We ran ωB97X-D3(BJ) on the transition state of the gas-phase protolysis Pt(CH3)3Cp + CH3SH → Pt(CH3S)(CH3)2Cp + CH4 (singlet pathway) and found that its Pt-C distance (breaking bond) is 2.25 Å, its Pt-C Mayer bond order (breaking bond) is 0.55, its H-S distance (breaking bond) is 1.64 Å, its H-S Mayer bond order (breaking bond) is 0.47, its Pt-S distance (forming bond) is 2.47 Å and its Pt-S Mayer bond order (forming bond) is 0.53.